DFT results

formula; symmetry; system; theory; remark; result
cubic diamond (C); -; C–Mg defect pair (C_{i}–Mg_{C}), charge -2, C1 but nearly Cs symmetry, local vibrational mode: the highest of 2 found about its light atoms, mostly of atoms other than the defect's C; RPBE at r2SCAN's lattice; the defect has a further local mode, which wasn't calculated; harmonic wavenumber 1605 cm^-1
amorphous Si3N4 slab bearing 4.3 NH2 and 4.3 NH per square nanometer of surface; -; "band of the antisymmetric C-H stretch of CH3 bonded to N (the 3rd highest in wavenumber of 3 such; 3 modes per cell) at the reacting site after the step N-H* + Hf(NMe2)4 → N-Hf(NMe2)3* + HNMe2, cell area 1.2 nm²"; rev-vdW-DF2; "such values missed their lab check in r2SCAN+rVV10; one small patch, and a learned potential made the glass; the product may have lower forms"; ω_harm (intensity-weighted mean) 2858 cm^-1
wurtzite AlN; -; N–Si defect pair (N_{i}–Si_{Al}), charge 0, Cs symmetry, local vibrational mode: the 2nd highest of 2; PBEsol at r2SCAN's lattice; may lie within the host's longitudinal optical band; harmonic wavenumber 891 cm^-1
diamond-cubic Ge; -; Si–P defect pair (Si_{Ge}–P_{Ge}), at the measured lattice, charge +1, C3v symmetry, local vibrational mode: the highest of 3, shared by the defect's Si and P; r2SCAN meta-GGA; -; "harmonic wavenumber 394 cm^-1; harmonic vibrational frequency (64-site supercell, single k-point) 389 cm^-1; harmonic wavenumber for ²⁸Si → ³⁰Si isotopic substitution at the Si atom of the defect 387 cm^-1"
α-cristobalite SiO2(101) with a single-silanol density of 4.9 nm⁻²; -; "band of the O-H stretch of weakly hydrogen-bonded OH bonded to Si (the lower in wavenumber of 2 such; one mode per cell) at the reacting site before the step Hf-O-H* + TiCl4 → Hf-O-TiCl3* + HCl (earlier: HfCl4 binds at O-H and loses Cl as HCl, then H2O replaces the grafted group's Cl with OH, releasing HCl (three times)), cell area 1.6 nm²"; rev-vdW-DF2; such values missed their lab check in r2SCAN+rVV10; harmonic wavenumber 3530 cm^-1
clean Ir(111); -; "band of the bend of IrH bonded to 9 Ir (the lower in wavenumber of 2 such; 3 modes per cell) at the reacting site after the step H2 → H* + H* (H2 dissociates at a bond to H), cell area 1.0 nm²"; DFT (PBEsol); "such values missed their lab check in r2SCAN+rVV10; the product may have lower forms"; ω_harm (intensity-weighted mean) 366 cm^-1
clean Ru(0001); -; "band of the symmetric Ru-O stretch of O bonded to C and two Ru (mixed with the skeletal bend at Ru bonded to O and 9 Ru; one mode per cell) at the reacting site after the step OMe* → H2C=O* + H* (earlier: OMe is adsorbed alone), cell area 1.0 nm²"; rev-vdW-DF2; "such values missed their lab check in r2SCAN+rVV10; the product may have lower forms"; harmonic wavenumber 416 cm^-1
Si(111) slab with H atoms on the remaining surface sites; -; band of the bend of SiH bonded to three Si (4 modes per cell) at the reacting site after the step SiHCl3(g) → SiHCl2* + Cl* (at two neighbouring top atoms (bare Si and bare Si)), cell area 1.2 nm²; DFT (PBEsol); the product may have lower forms; ω_harm (intensity-weighted mean) 588 cm^-1
monoclinic HfO2; -; Ti–S defect pair (Ti_{Hf}–S_{O}), charge +4, at a 3-fold site of O, C1 symmetry, local vibrational mode: the 2nd highest of 2, mainly a stretch of O-S; HSE06 at r2SCAN's lattice; "its lab check passed, but had no case like this; may lie within the host's longitudinal optical band"; harmonic wavenumber 899 cm^-1
alpha-Al2O3; R-3c; Ga on Al's site next to N on O's site, charge +4, C1 symmetry, local vibrational mode: the highest of 2; PBEsol at r2SCAN's lattice; its lab check passed, but had no case like this; harmonic wavenumber 1010 cm^-1
a-InGaZnO4 terminated by OH at an areal density of 6.9 nm⁻²; -; band of the antisymmetric deformation of CH3 bonded to Si (6 modes per cell) at the reacting site after the step O-H* + SiMe3(NMe2) → O-SiMe3* + HNMe2, cell area 1.2 nm²; DFT (PBEsol); "such values missed their lab check in r2SCAN+rVV10; one small patch, and a learned potential made the glass; the product may have lower forms"; ω_harm (intensity-weighted mean) 1384 cm^-1
4H-SiC(0001), with one OH on each top Si atom; -; "gain peak (mostly the antisymmetric C-H stretch of CH3 bonded to N; the highest in wavenumber of 3 such) in the infrared difference spectrum (after less before, reacting groups only, field normal to the surface, 20 cm-1 line width) of the step O-H* + Hf(NMe2)4 → O-Hf(NMe2)3* + HNMe2, 1.0 nm² cell"; r2SCAN+rVV10; "an idealized termination; the product may have lower forms"; harmonic wavenumber 3025 cm^-1